Task: estimate the r²SCAN with half a core hole result for the mean spectrum of 8 random O atoms in amorphous InGaZnO4 (cooled at 270 K/ps) (defect-free, quenched sample 5, 1 eV broadening, energy scale calibrated to ZnO's measured peak) (remark: such values missed their lab check; a learned potential made the glass).
Answer: onset of the O K-edge absorption (where the cross-section reaches 0.25 Mb) 532.02 eV, centroid of the O K-edge absorption (over 528 to 548 eV) 538.83 eV, peak energy of the O K-edge absorption (1st of 2 peaks) 535.8 eV and peak energy of the O K-edge absorption (2nd of 2 peaks) 539.6 eV